DFT results

gaseous TeEt2⁻, doublet, in loosely held pieces, anion of: diethyltellurium / ωB97X-D3(BJ) (remark: the ion is at best metastable) / shortest Te-C distance 2.165 Å
gaseous TeMePh / PBE0-D3(BJ) / shortest Te-C distance (centre to ligand) 2.103 Å / longest Te-C distance (centre to ligand) 2.130 Å / intrinsic atomic orbital charge on the central Te 0.34 e / Bader charge on the central Te 0.50 e
gaseous TeMe(iBu) / PBE0-D3(BJ) / shortest Te-C distance (centre to ligand) 2.138 Å / longest Te-C distance (centre to ligand) 2.156 Å / intrinsic atomic orbital charge on the central Te 0.26 e / Bader charge on the central Te 0.40 e